Computed values

monoclinic BiInF4 in C2/c, #15 by PBEsol -> bulk modulus 12 GPa
inverse perovskite Ti3InN by HISS (remark: without LO-TO splitting) -> highest phonon wavenumber at q = 0 (without LO–TO splitting) 593 cm-1
AlBP2 in P-4m2 by PET-OMat-S (machine-learned potential) (remark: without LO-TO splitting) -> highest phonon wavenumber at q = 0 (without LO–TO splitting) 691 cm-1
rhombohedral Al4BN5 in R3m, #160 by SevenNet-0 (machine-learned potential) -> heat of formation -1.21 eV atom⁻¹
TiAlSb in P4/nmm by PET-OMat-S (machine-learned potential) -> bulk modulus 87 GPa
Nb5Fe in P4/mmm, +0.8% biaxial strain in the (001) plane by PBEsol+SOC -> density of states N(E) averaged over approximately EF ± 0.2 eV 1.022 states/eV per atom, highest spin magnetic moment among all atomic sites 1.256 Bohr magnetons, maximum magnitude of the site-projected orbital moment 0.036 Bohr magnetons
orthorhombic MgZn2S2Te in Imm2, #44, ε_[100] = -0.8%, uniaxial by r²SCAN -> theoretical direct band gap 1.778 eV
Ta3AlC in Cmcm by HSE03 -> cell volume per atom 14.7 Å^3/atom
orthorhombic Y2AgGe in Amm2, #38 by AM05 -> cell volume per atom 23.4 Å^3/atom
CdScSbTe in R3m by r²SCAN (remark: doubtful) -> orientationally averaged effective hole mass (harmonic average) 1.537 m₀
K2NaPO4 in I-4 by PBEsol -> cell volume per atom 15.5 Å^3/atom
monoclinic Lu3ScHf2C4 in C2, #5 by PBEsol -> speed of sound (longitudinal, polycrystalline) 5.023 km/s, transverse elastic wave velocity in the polycrystal 3.044 km/s, Debye temperature from elastic constants 398.0 K
orthorhombic TiAl2 in Pmmn, #59 by r2SCAN+rVV10 -> density of states N(E) averaged over approximately EF ± 0.2 eV 0.630 states/eV per atom
tetragonal WRu2Pt in P4/mmm, #123 by r²SCAN -> in-plane ρ0 × λ (⊥ c) 10.23 10⁻¹⁶ Ω m², out-of-plane (c-axis) ρλ product 12.57 10⁻¹⁶ Ω m²
tetragonal LuSbSe in I4/mmm, #139, lattice parameters set to ScSbSe values by HSE06 (remark: doubtful: differences from other cells or methods may come from unequal k-meshes, smearings or other settings) -> min. optical phonon freq. at Γ (imag. as negative) -66.72 cm-1
trigonal BaZrSb2O8 in P-3m1, #164 by PBEsol -> cell volume per atom 17.8 Å^3/atom